DFT results

Formula, Case, Theory, Remark, "Intrinsic switching field from the maximum slope of the energy path, forward [MV/cm]", "Intrinsic coercive field for backward switching, from the steepest slope of the energy path [MV/cm]"
wurtzite AlN with Ca on 16.7% of the cation sites and Zr on 16.7% of the cation sites, "stress-free, one quasi-random Al32Ca8Zr8N48 cell, uniform polarization reversal through the layered hexagonal structure", LDA, the same calculation in r2SCAN+rVV10 missed its lab check; real films switch at far lower fields, 16.0, 15.4
polar orthorhombic (Pca21) HfO2 with Mg on 3.12% of the cation sites and compensating vacancies on 1.56% of the O sites, "(111) film at -1% biaxial strain, one quasi-random Hf31MgO63 cell, uniform polarization reversal with oxygen crossing the cation planes, through Pbcm", PBEsol, the same calculation in r2SCAN+rVV10 missed its lab check; real films switch at far lower fields, 17.6, 17.6
"Zr-doped Pca21 HfO2, 75% of cation sites, with (010)-layered dopants occupying adjacent cation planes in sequence", "zero stress, Zr24Hf8O64 supercell, homogeneous switching via Pbcm with O atoms crossing the cation planes", r2SCAN+rVV10, this method missed its lab check; real films switch at far lower fields, 14.6, 14.6
polar orthorhombic (Pca21) ZrO2 with Mg on 3.12% of the cation sites and compensating vacancies on 1.56% of the O sites, "(001) film at +2% biaxial strain, one quasi-random Zr31MgO63 cell, uniform polarization reversal with oxygen crossing the cation planes, through Pbcm", r2SCAN, the same calculation in r2SCAN+rVV10 missed its lab check; real films switch at far lower fields, 14.6, 14.6
wurtzite ZnO with 8.33% Be on the cation sublattice, "zero external stress, single Zn44Be4O48 SQS cell, concerted ferroelectric switching via layered hexagonal geometry", LDA, the same calculation in r2SCAN+rVV10 missed its lab check; real films switch at far lower fields, 23.6, 23.6
polar Pca2₁ phase of Hf0.5Zr0.5O2 with 6.25 cat.% Si, "(001) epitaxial film, biaxial strain of -2%, alloy modelled by one Hf15Zr15Si2O64 SQS, spatially uniform switching where the spacer layers turn polar and the polar layers turn into spacers", PBEsol, the same calculation in r2SCAN+rVV10 missed its lab check; real films switch at far lower fields, 8.9, 8.8
"Hf0.5Zr0.5O2:La (Pca2₁, 6.25% cation-site substitution, 1.56% of O sites vacant for charge balance)", "(111) epitaxial film, biaxial strain of +2%, alloy modelled by one Hf15Zr15La2O63 SQS, spatially uniform switching where the spacer layers turn polar and the polar layers turn into spacers", r2SCAN, the same calculation in r2SCAN+rVV10 missed its lab check; real films switch at far lower fields, 6.1, 4.1
"ZrO2:Sr (Pca2₁, 3.12% cation-site substitution, 1.56% of O sites vacant for charge balance)", "-2% biaxially strained (001) film, disorder represented by a single Zr31SrO63 SQS, concerted polarization flip along the tetragonal pathway", r2SCAN, the same calculation in r2SCAN+rVV10 missed its lab check; real films switch at far lower fields, 8.7, 4.4
O-deficient orthorhombic Pca2_1 HfO2 with uncompensated vacancies on 3.12% of the O sites, "(001) film at 0% biaxial strain, Hf32O62 cell, uniform polarization reversal with oxygen crossing the cation planes, through Pbcm", LDA, the same calculation in r2SCAN+rVV10 missed its lab check; real films switch at far lower fields, 16.3, 16.3
polar orthorhombic (Pca21) Hf0.75Zr0.25O2 with uncompensated vacancies on 1.56% of the O sites, "stress-free, one quasi-random Hf24Zr8O63 cell, uniform polarization reversal with oxygen crossing the cation planes, through Pbcm", r2SCAN, the same calculation in r2SCAN+rVV10 missed its lab check; real films switch at far lower fields, 17.1, 17.1
wurtzite Al0.75Sc0.25N with 8.33% B on the cation sublattice, "biaxially strained (+2%) (0001) film, single Al32Sc12B4N48 SQS, coherent polarization reversal through the layered hexagonal phase", r2SCAN, the same calculation in r2SCAN+rVV10 missed its lab check; real films switch at far lower fields, 17.9, 18.7
"ZrO2:Cr (Pca2₁, 12.5% cation-site substitution, 3.12% of O sites vacant for charge balance)", "fully relaxed, one Zr28Cr4O62 SQS, uniform switching through the tetragonal P4_2/nmc structure", r2SCAN+rVV10, this method missed its lab check; the tetragonal structure is distorted; real films switch at far lower fields, 29.7, 25.8
polar Pca2₁ phase of HfO2 with 3.12 cat.% Sn, "cell relaxed to zero stress, single Hf31SnO64 SQS, all units switched together through Pbcm, oxygen penetrating the cation planes", LDA, the same calculation in r2SCAN+rVV10 missed its lab check; real films switch at far lower fields, 18.0, 18.0
wurtzite GaN alloyed with Be at 4.17% of the metal sites and O at 4.17% of the non-metal sites, "zero external stress, single Ga46Be2N46O2 SQS cell, concerted ferroelectric switching via layered hexagonal geometry", LDA, the same calculation in r2SCAN+rVV10 missed its lab check; real films switch at far lower fields, 38.0, 37.9
polar orthorhombic (Pca21) ZrO2 with Sn on 6.25% of the cation sites, "stress-free, one quasi-random Zr30Sn2O64 cell, uniform polarization reversal with the polar and spacer layers swapping roles", r2SCAN, the same calculation in r2SCAN+rVV10 missed its lab check; another path to the same state is lower; real films switch at far lower fields, 10.5, 10.5
Si-doped wurtzite Al0.67Sc0.33N with Si on 12.5% of cation sites and charge-compensating vacancies on 4.17% of cation sites, "zero external stress, single Al24Sc16Si6N48 SQS cell, concerted ferroelectric switching via layered hexagonal geometry", LDA, the same calculation in r2SCAN+rVV10 missed its lab check; real films switch at far lower fields, 12.3, 12.3